PBEsol predicts that Au3Hg2 (space group C2/m, monoclinic) has a ⟨dNN⟩ (Hg site, 12-fold coordination) of 2.973 Å.
LDA predicts that Hg5Al3 (space group C2, monoclinic) has a ⟨dNN⟩ (Hg site, 12-fold coordination) of 3.170 Å.
PBE predicts that HgAl5 (space group P2/m, monoclinic) has a ⟨dNN⟩ (Hg site, 12-fold coordination) of 2.988 Å.